formula; space group; case; functional; remark; result; experimental value
MgY2HfO6; R-3; -; GGA-PBEsol; -; "elastic constant C13 37.29 GPa; elastic constant C33 122.8 GPa; elastic constant C44 47.40 GPa; Poisson's ratio (Hill average) 0.243; longitudinal speed of sound in a polycrystal 5.673 km/s; transverse speed of sound in a polycrystal 3.307 km/s"; -
V2Sn; No. 139; under biaxial strain of -2% in the (100) plane; GAM; -; volume 15.5 Å³ per atom; -
ZrMoGeS6; No. 156; -; PBEsol+DMFT; -; "largest lasting moment of a d shell in the paramagnet 0.255 μB; largest instantaneous moment of a d shell 1.857 μB; mass enhancement of the quasiparticles 1.248"; -
SrPt5; No. 191; under biaxial strain of -1.2% in the (10-10) plane; HSE; without LO-TO splitting; highest zone-center phonon frequency 217 cm⁻¹; -
Cs2RbAsF6; No. 225; -; HSE; -; lowest optical phonon at the zone centre (negative if imaginary) -76.75 cm⁻¹; -
cubic CdF2; -; -; r2SCAN+D3(BJ); -; formation energy -2.50 eV per atom; formation enthalpy = -700.4 kJ/mol (298 K, fluorine bomb calorimetry)
ordered TaTiGe0.5Si0.5; No. 99; +1.5% [110]/[001] shear strain; GGA-PBEsol; without LO-TO splitting; highest zone-center phonon frequency 419 cm⁻¹; -
ScBiAl2O6; No. 146; -; GGA-PBEsol; -; formation energy -2.75 eV per atom; -